## polar orthorhombic (Pca21) Hf0.5Zr0.5O2 with Ga on 6.25% of the cation sites and compensating vacancies on 1.56% of the O sites, (111) film at +2% biaxial strain, one quasi-random Hf15Zr15Ga2O63 cell, uniform polarization reversal with oxygen crossing the cation planes, through Pbcm
r2SCAN+rVV10 results
anion switching displacement relative to the cations (mean): 0.801 Å
average dynamical charge per anion along the switching path: -2.02 e

## Sc- and F-doped o-Hf0.5Zr0.5O2 (Pca2₁), Sc on 6.25% of cation sites and F on 3.12% of anion sites, zero stress, single Hf15Zr15Sc2O62F2 SQS, homogeneous polarization switching via the tetragonal phase
r2SCAN+rVV10 results
anion switching displacement relative to the cations (mean): 0.567 Å
average dynamical charge per anion along the switching path: -1.89 e

## wurtzite-type AlN with lanthanum substituted on 16.7% of the cation sites, ε = +1% (biaxial), (0001) film, Al40La8N48 SQS supercell, collective wurtzite-to-wurtzite inversion via the layered-hexagonal geometry
r2SCAN+rVV10 results
anion switching displacement relative to the cations (mean): 1.184 Å
average dynamical charge per anion along the switching path: -2.99 e

## polar orthorhombic (Pca21) Hf0.5Zr0.5O2 with Ti on 18.8% of the cation sites, stress-free, one quasi-random Hf13Zr13Ti6O64 cell, uniform polarization reversal with the polar and spacer layers swapping roles
r2SCAN+rVV10 results
anion switching displacement relative to the cations (mean): 0.493 Å
average dynamical charge per anion along the switching path: -1.95 e

## vacancy-compensated La-doped Pca2₁ Hf0.5Zr0.5O2, La on 6.25% of cation sites and vacancies on 1.56% of O sites, (001) film with ε_xx = ε_yy = +2% in the film plane, one Hf15Zr15La2O63 SQS supercell, homogeneous reversal via space group Pbcm, O atoms traversing the cation planes
r2SCAN+rVV10 results
anion switching displacement relative to the cations (mean): 0.734 Å
average dynamical charge per anion along the switching path: -2.09 e

## vacancy-compensated Pb-doped Pca2₁ HfO2, Pb on 6.25% of cation sites and vacancies on 3.12% of O sites, zero stress, single Hf30Pb2O62 SQS, homogeneous polarization switching via the tetragonal phase
r2SCAN+rVV10 results
remark: the tetragonal structure is distorted
anion switching displacement relative to the cations (mean): 0.464 Å
average dynamical charge per anion along the switching path: -2.00 e

## ferroelectric orthorhombic phase of HfO2 with 75% Zr on cation sites, the dopants filling neighbouring cation layers perpendicular to [100] one after another, unstressed, Zr24Hf8O64 simulation cell, uniform polarization switching through a tetragonal intermediate structure
r2SCAN+rVV10 results
anion switching displacement relative to the cations (mean): 0.576 Å
average dynamical charge per anion along the switching path: -1.96 e

## polar orthorhombic (Pca21) ZrO2 with Ta on 3.12% of the cation sites and N on 1.56% of the anion sites, stress-free, one quasi-random Zr31TaO63N cell, uniform polarization reversal with the polar and spacer layers swapping roles
r2SCAN+rVV10 results
anion switching displacement relative to the cations (mean): 0.574 Å
average dynamical charge per anion along the switching path: -1.98 e